First-principles data

We ran HISS on N-on-O substitutional defect near the amorphous Al$_{2}$O$_{3}$/amorphous InGaZn$_{4}$O$_{7}$ heterointerface (site in the amorphous InGaZn$_{4}$O$_{7}$ film, 6.4 Å off interface 1, bonds to 1 gallium, 1 indium and 2 zinc) (remark: one site in one model; shallow levels aren't counted; a nearby site is lower; a lower state of another sort isn't counted; includes a wider rearrangement of the stack; a more oxidized form may be more stable) and found that its preferred charge state for a Fermi level at the valence band top of amorphous InGaZn$_{4}$O$_{7}$ is 5 e and its stable defect charge for the Fermi level at the bottom of the conduction band of amorphous InGaZn$_{4}$O$_{7}$ is -1 e.